{"compound": "AlB3N4", "space_group": "R3m", "system": "(11-20) slab, 6.7 Å film", "method": "DFT-r2SCAN", "calculated band gap [eV]": 2.51}
{"compound": "CdHg2Te3", "space_group": "Cmc21", "method": "HSEsol", "calculated band gap [eV]": 0.50}
{"compound": "BiPO4", "space_group": "Cmcm", "system": "(100) slab, 7.0 Å film", "method": "PBEsol+D3(BJ)", "calculated band gap [eV]": 3.98, "experiment": "bulk BiPO4 (phase not stated): band gap = 4.2 eV (approximate value)"}
{"compound": "IrPd2Sn4", "space_group": "R-3m", "system": "(10-11) slab, 10.8 Å film", "method": "DFT-HSE06", "calculated band gap [eV]": 0.00}
{"compound": "AlBiS2", "space_group": "P2/c", "system": "(001) slab, 11.8 Å film", "method": "DFT-PBEsol", "calculated band gap [eV]": 0.00}
{"compound": "Ni3Cu5In4", "space_group": "P-3m1", "system": "(10-10) slab, 11.1 Å film", "method": "DFT-HSE06", "calculated band gap [eV]": 0.00}
{"compound": "La3Rh2CuIn3", "space_group": "P-62m", "method": "DFT-r2SCAN", "calculated band gap [eV]": 0.00}
{"compound": "Sr2ZnNAs", "space_group": "P21/m", "method": "HSE12s", "calculated band gap [eV]": 1.55}
{"compound": "IrPTe", "space_group": "Pmn21", "system": "(010) slab, 19.6 Å film", "method": "TPSS", "calculated band gap [eV]": 0.00}
{"compound": "BaSrCrO4", "space_group": "P21/m", "system": "(100) surface, 11.1 Å film", "method": "HSEsol", "calculated band gap [eV]": 2.59}
{"compound": "Zr6N", "space_group": "P-31m", "method": "DFT-PBEsol", "calculated band gap [eV]": 0.00}
{"compound": "B2 ZrCo", "space_group": "Pm-3m", "system": "(110) surface, 6.7 Å film", "method": "MVS", "remark": "not the ground state", "calculated band gap [eV]": 0.00}